A rhodium dopant on a nickel site (Rh_Ni) in MoNiAl10 (R-3, rhombohedral) (1 out of 4) was studied in BEEF-vdW (remark: doubtful: it includes the strain energy of another functional's geometry), where its substitution energy equals -1.4 eV.
Within GGA-PBEsol, a niobium dopant on a vanadium site (Nb_V) (site 2 of 2) in YInV2O8 (I-4m2, tetragonal) (1 out of 6) is found to have a substitution energy of -0.1 eV.
A strontium dopant on a protactinium site (Sr_Pa) in PaP2 (P4/nmm, tetragonal) (1 out of 8) was studied in r²SCAN (remark: doubtful), where its substitution energy equals 1.1 eV.
Within GGA-PBEsol, a titanium dopant on an yttrium site (Ti_Y) (site 1 of 2) in Y6AsN2S2 (C2/m, monoclinic) (1 out of 24) is found to have a substitution energy of 1.4 eV.
A lead dopant on a silver site (Pb_Ag) in Y3Ag3SnSe8 (R-3m, rhombohedral) (1 out of 6) was studied in LDA (remark: doubtful: it includes the strain energy of another functional's geometry), where its substitution energy equals -1.0 eV.
A palladium dopant on a nickel site (Pd_Ni) (4-fold site) in Ca2Ni3ZnSi4 (C222, orthorhombic) (1 out of 9) was studied in MACE-MPA-0 (machine-learned potential), where its substitution energy equals -0.5 eV.
Within r²SCAN, a tin dopant on a gallium site (Sn_Ga) in Y2CuGa (P4/mmm, tetragonal) (1 out of 8) is found to have a substitution energy of -0.1 eV.
Within r2SCAN+rVV10, a bismuth dopant on a zinc site (Bi_Zn) in wurtzite ZnTe (1 out of 18) is found to have a substitution energy of 2.8 eV.
Within r²SCAN, a niobium dopant on a gallium site (Nb_Ga) in corundum-type Ga2O3 (1 out of 16) is found to have a substitution energy of 0.8 eV.
Within r²SCAN, a nickel dopant on a gold site (Ni_Au) (next to 3 Au) in La2Au3Cu (Pmm2, orthorhombic) (1 out of 12) is found to have a substitution energy of 1.1 eV.
Nb substituting for Hf (14-fold site) in Hf6CoP2 (P31m) (1 in 18) was studied in r2SCAN+SOC (remark: doubtful: it includes the strain energy of another functional's geometry), where its substitution energy equals 0.1 eV.
A chlorine dopant on a selenium site (Cl_Se) (site 4 of 8) in Hf2ZrTiSe8 (P1, triclinic) (1 out of 16) was studied in r2SCAN+D3(BJ), where its substitution energy equals -0.6 eV.
Within r²SCAN, N substituting for P in Ga4Al2PAs5 (R3) (1 in 4) is found to have a substitution energy of 1.3 eV.
Within r2SCAN+rVV10, a lead dopant on an antimony site (Pb_Sb) (4-fold site) in BaPdZnSb2 (Cmme, orthorhombic) (1 out of 12) (remark: doubtful: it includes the strain energy of another functional's geometry) is found to have a substitution energy of 0.4 eV.
Within r2SCAN+SOC, a hafnium dopant on a tantalum site (Hf_Ta) in ordered Ta0.5Nb0.5W (P4/mmm, tetragonal) (1 out of 8) is found to have a substitution energy of 0.8 eV.
Within MS-B86bl, an antimony dopant on a sulfur site (Sb_S) in Hg2ZnSTe2 (I-4m2, tetragonal) (1 out of 5) (remark: doubtful: it includes the strain energy of another functional's geometry) is found to have a substitution energy of 0.6 eV.